First-principles data

## (101)-oriented alpha-cristobalite SiO₂ with 4.9 Q3 Si-OH surface sites per nm², band of the bend of OH bonded to Si (one mode per cell) at the reacting site after the step O-H* + GaMe3 → O-GaMe2* + CH4, cell area 1.6 nm²
DFT-PBEsol results
remark: such values missed their lab check in r2SCAN+rVV10; the product may have lower forms
harmonic wavenumber: 1027 cm^-1

## Si(001)-(2×1) slab with the remaining surface sites passivated by hydrogen, band of the wag of SiH2 bonded to Cl and Ge (one mode per cell) at the reacting site after the step SiH2Cl2(g) → SiH2Cl* + Cl* (at neighbouring atoms of two dimers in one row (bare Ge and bare Ge)), cell area 2.4 nm²
DFT-PBEsol results
remark: the product may have lower forms
harmonic wavenumber: 757 cm^-1

## monoclinic HfO2 [P21/c], interstitial B, charge +3, C1 symmetry, local vibrational mode: the highest of 3
DFT (r2SCAN) results
remark: its lab check passed, but had no case like this; the structure may be metastable in r2SCAN
harmonic wavenumber: 1103 cm^-1
harmonic LVM frequency for ¹⁰B instead of ¹¹B at the defect B site: 1145 cm^-1
harmonic wavenumber after ¹⁶O → ¹⁸O isotopic substitution of one oxygen atom 1.43 Å from the defect's boron: 1094 cm^-1

## OH/NH-terminated β-Si₃N₄(0001) (6.0 OH nm⁻², 6.0 NH nm⁻²), band of the bend of OH bonded to Si (mixed with the bend of NH bonded to two Si; motion of the slab's own bonds; 9 modes per cell), cell area 1.5 nm²
DFT-PBEsol results
remark: such values missed their lab check in r2SCAN+rVV10
intensity-weighted band center in the harmonic approximation: 1047 cm^-1

## (0001)-oriented α-Al₂O₃ with a hydroxylated surface (15.3 bridging OH sites/nm²), band of the bend of OH bonded to two Al (mixed with the bend of OH bonded to two Al and Hf; the highest in wavenumber of 4 such; one mode per cell) at the reacting site after the step O-H* + Hf(MeCp)2Me(OMe) → O-Hf(MeCp)2(OMe)* + CH4, cell area 1.4 nm²
rev-vdW-DF2 results
remark: such values missed their lab check in r2SCAN+rVV10; the product may have lower forms
harmonic wavenumber: 998 cm^-1

## AlN(101̄0) fully covered with Al–NH₂ and N–H groups (one adsorbate per top-layer Al or N), band of the antisymmetric Al-N stretch of NH bonded to three Al (mixed with the skeletal bend at NH bonded to three Al; one mode per cell) at the reacting site after the step N-H* + Hf(NEtMe)4 → N-Hf(NEtMe)3* + HNEtMe, cell area 0.9 nm²
DFT-PBEsol results
remark: the product may have lower forms
harmonic wavenumber: 662 cm^-1